Simulation summary

compound, symmetry, functional, remark, energy of mixing from SnGeO4 and SnSiO4 in the Cmmm structure [meV/atom]
Sn2SiGeO8, Immm, DFT (PBE), doubtful: it includes the strain energy of another functional's geometry, 3.417